Computed values

r2SCAN ΔSCF on r2SCAN+rVV10 geometries gives a surface Ni atom (bonded to 4 Si, and to Cl of the adsorbate; 0.1 Å above the adsorbate-free surface's top heavy atom) beside reacted SiCl4 (split into Cl3Si (on Ni and Si) and Cl (on Si)) on clean (010)-oriented NiSi surface (Pnma convention, b shorter than a and c) (adsorbed at a surface density of 0.89 × 10¹⁴ per cm²) (remark: its lab check passed, but had no case like this; the thin slab distorts; the surface is metastable, as it has a lower form; other products may be lower) a Ni 2p3/2 binding energy shift relative to the substrate peak of -0.89 eV, a Ni 2p3/2 initial-state shift vs. the substrate line of -0.88 eV and a Ni 2p3/2 final-state shift vs. the substrate line of -0.01 eV.